First-principles data

1. Pt2Cu3Ga in C2/c: r²SCAN states at the Fermi level 0.27 per eV per atom